DFT results

Q: What does rev-vdW-DF2 give for decomposition of surface-bound SiF2I to SiF2* and I* on Ru/Si-terminated CsCl-type RuSi (110)?
A: The silicon-iodine distance in the activated complex (bond being broken) is 3.17 Å, the modulus of the imaginary harmonic frequency of the transition structure on a rigid slab is 29 1/cm, the net Bader charge on the adsorbate in the activated complex is -0.01 e and the change in forward activation energy on including zero-point energy is -0.01 eV.

Q: What does rev-vdW-DF2 give for SiI2CH3* → SiICH3* + I* on Si-terminated TiSi(210) (b < c < a)?
A: The silicon-iodine distance in the activated complex (bond being broken) is 3.19 Å, the modulus of the imaginary harmonic frequency of the transition structure on a rigid slab is 85 1/cm, the net Bader charge on the adsorbate in the activated complex is -0.68 e and the change in forward activation energy on including zero-point energy is -0.01 eV.

Task: estimate the rev-vdW-DF2 result for the dissociation of SiIOCH(CH2N(CH3)2)(CH3)* into SiOCH(CH2N(CH3)2)(CH3)* and I* on Ni/Si-terminated NiSi(111).
Answer: silicon-iodine distance in the activated complex (bond being broken) 2.80 Å, modulus of the imaginary harmonic frequency of the transition structure on a rigid slab 26 1/cm, net Bader charge on the adsorbate in the activated complex -0.23 e and change in forward activation energy on including zero-point energy -0.01 eV

Task: estimate the rev-vdW-DF2 result for SiCl3I* → SiCl3* + I* on the Si-terminated NiSi2(111) surface.
Answer: silicon-iodine distance in the activated complex (bond being broken) 2.54 Å, modulus of the imaginary harmonic frequency of the transition structure on a rigid slab 90 1/cm, net Bader charge on the adsorbate in the activated complex -0.23 e and change in forward activation energy on including zero-point energy -0.02 eV

Task: estimate the rev-vdW-DF2 result for the reaction cyclo[C(CH3)(SiI3)CHCHCHCH]* → cyclo[C(CH3)(SiI2)CHCHCHCH]* + I* on Si-terminated PtSi(011) (axes b < a < c).
Answer: silicon-iodine distance in the activated complex (bond being broken) 2.88 Å, modulus of the imaginary harmonic frequency of the transition structure on a rigid slab 37 1/cm, net Bader charge on the adsorbate in the activated complex -1.47 e and change in forward activation energy on including zero-point energy -0.04 eV

Task: estimate the rev-vdW-DF2 result for the reaction SiFI* → SiF* + I* on Si-terminated Mo3Si(110).
Answer: silicon-iodine distance in the activated complex (bond being broken) 2.97 Å, modulus of the imaginary harmonic frequency of the transition structure on a rigid slab 120 1/cm, net Bader charge on the adsorbate in the activated complex -0.37 e and change in forward activation energy on including zero-point energy -0.01 eV

Task: estimate the rev-vdW-DF2 result for the reaction cyclo[C(CH2CH3)(SiI)CHCHCHCH]* → cyclo[C(CH2CH3)(Si)CHCHCHCH]* + I* on Si-terminated CoSi2(111) (remark: the saddle has no imaginary mode on a rigid slab; an earlier saddle may be higher).
Answer: silicon-iodine distance in the activated complex (bond being broken) 3.22 Å, net Bader charge on the adsorbate in the activated complex 0.03 e and change in forward activation energy on including zero-point energy 0.00 eV

Q: What does rev-vdW-DF2 give for SiI* + H* → HI* + Si* on CoSi (100), mixed Co–Si terminated surface (remark: the saddle is mainly another motion than the bond's breaking)?
A: The silicon-iodine distance in the activated complex (bond being broken) is 3.97 Å, the d_TS(I-H), forming bond is 1.66 Å, the modulus of the imaginary harmonic frequency of the transition structure on a rigid slab is 64 1/cm, the net Bader charge on the adsorbate in the activated complex is 0.22 e and the change in forward activation energy on including zero-point energy is -0.03 eV.

Q: What does rev-vdW-DF2 give for iodine transfer from adsorbed SiCl2I to the Si-terminated (10-11) surface of hexagonal MoSi2 to form adsorbed SiCl2 (remark: the surface itself rearranges)?
A: The silicon-iodine distance in the activated complex (bond being broken) is 3.04 Å, the modulus of the imaginary harmonic frequency of the transition structure on a rigid slab is 118 1/cm, the net Bader charge on the adsorbate in the activated complex is -0.45 e and the change in forward activation energy on including zero-point energy is -0.01 eV.

Task: estimate the rev-vdW-DF2 result for the reaction SiClI2* → SiClI* + I* on Si-terminated C49-TiSi2(021) (axes a < c < b) (remark: the barrier may be far too high, as the path may not begin at the reactant's lowest pose).
Answer: silicon-iodine distance in the activated complex (bond being broken) 3.59 Å, modulus of the imaginary harmonic frequency of the transition structure on a rigid slab 107 1/cm, net Bader charge on the adsorbate in the activated complex -0.67 e and change in forward activation energy on including zero-point energy -0.01 eV

Q: What does rev-vdW-DF2 give for the reaction SiClI* → SiCl* + I* on Si-terminated TaSi2(10-12)?
A: The silicon-iodine distance in the activated complex (bond being broken) is 2.97 Å, the modulus of the imaginary harmonic frequency of the transition structure on a rigid slab is 76 1/cm, the net Bader charge on the adsorbate in the activated complex is -0.41 e and the change in forward activation energy on including zero-point energy is -0.01 eV.